Computed values

Formula; Theory; Remark; Result
reaction Ru(C2H5)Cp(CO)2* → Ru(CH3CH)Cp(CO)2* + H* on Ru(10-11); rev-vdW-DF2; this method missed its lab check; "activation energy (E_a) relative to the adsorbed reactant state 0.40 eV; TS energy vs. gas-phase reactant -2.96 eV"
SiH2(a) → SiH(a) + H(a) on the Mo(111) facet; rev-vdW-DF2; this method missed its lab check; activation energy (E_a) relative to the adsorbed reactant state 0.11 eV
COOH(a) → CO2(a) + H(a) on the Rh(211) facet; optB88-vdW//rev-vdW-DF2; the same calculation in rev-vdW-DF2 missed its lab check; activation energy (E_a) relative to the adsorbed reactant state 0.90 eV
CHCH2CCCHCHC(a) → CHCHCCCHCHC(a) + H(a) on the Ir(211) facet; optB88-vdW//rev-vdW-DF2; the same calculation in rev-vdW-DF2 missed its lab check; activation energy (E_a) relative to the adsorbed reactant state 0.65 eV